Simulation summary

low-density amorphous SiO$_2$, one Ne atom, lowest-energy site in one cell, centered 3 Å from the nearest atom of the pristine glass, shortest contact Ne–O 3.01 Å; PBE0-D3(BJ) on r2SCAN+rVV10 geometries (remark: not checked against measurements; the glass is a bond-switching model); incorporation energy relative to the isolated gas species (negative if bound) -0.08 eV